monoclinic CdMg2Se4Zn [Cm, No. 8], (010) plane strained biaxially by +3% | GLLB-SC | calculated bandgap energy 2.63 eV